First-principles data

TiN on 1.4 nm HfO2 and 1 nm SiO2, oxygen plane with 2 N, contact plane with 2 Sc by LDA -> threshold voltage -0.220 V, log10 of the gate leakage -1.86 A/cm², channel charge 12.5 10¹²/cm², effective work function 4.00 eV, work of separation 7.50 J/m²
TiC on 1.8 nm HfO2 and 0.7 nm SiO2, oxygen plane with 2 C and 1 vacant by PBE -> threshold voltage 0.111 V, effective work function 4.32 eV, work of separation 5.74 J/m²